First-principles data

formula; space group; functional; remark; calculated band gap [eV]; measured
BaTaRuAs2; No. 119; r²SCAN; -; 0.00; -
ε-vanadium oxyphosphate; No. 9; HSE; -; 3.31; -
Li3NiFe3O8; No. 166; HSE; -; 2.19; -
KEuGe2O6; No. 15; HSE; -; 3.29; -
ZrMnGa5; P4/mmm; r²SCAN; -; 0.00; -
PuOBr2; No. 71; HSE; -; 2.15; -
terbium(III) formate; No. 160; HSE; 4f levels left out; 5.89; -
PdGaAl; F-43m; r²SCAN; -; 0.00; -
Ba3TiAs3; No. 64; HSE; -; 0.00; -
Tl3Pu2TiS6; No. 12; HSE; -; 1.76; -
KPbBiSe3; No. 11; r²SCAN+rVV10; -; 1.22; KPbBiSe3 (cubic, Fm-3m): band gap 0.58 eV
CaBi2OsO8; No. 10; HSE; -; 0.20; -
LiCrP2S7; No. 5; HSE; -; 3.01; -
Sr2ZnH6; No. 164; HSE; -; 2.05; -
LiCrV(PO4)2F2; No. 1; HSE; -; 2.51; -
RaAtF; P4/nmm; HSE; -; 4.15; -
Pm(SeO3)Cl; Pnma; HSE; 4f levels left out; 6.02; -
CaZn(AsO4)(OH); P212121; HSE; -; 4.87; -
ScIBr2; No. 12; r²SCAN+rVV10; -; 2.72; -
Na3PdRh3O8; R-3m; HSE; -; 2.14; -
Sr5Al2Sb6; No. 55; r²SCAN+rVV10; -; 0.33; -
Zr2VPd; No. 123; r²SCAN; -; 0.00; -
BiRe2O6; No. 15; HSE; -; 0.00; -
copper(II) tungstate; No. 2; HSE; -; 3.91; CuWO4 (phase not stated): band gap 2.3 eV (approximate, n-type)
Na3PaSn2Te6; No. 12; HSE; -; 1.39; -
AgRuF7; No. 14; HSE; -; 2.67; -
Nb2Se; No. 12; HSE; -; 0.00; -
MgMnSnCl6; P-31c; HSE; -; 4.15; -
Tl6CdI2Br6; No. 225; HSE; -; 3.07; -
Ti2Pt3Cu3; No. 155; r²SCAN; -; 0.00; -
SrCuZn; C2/m; r²SCAN; -; 0.00; -
Y2CuZn7; No. 115; r²SCAN; -; 0.00; -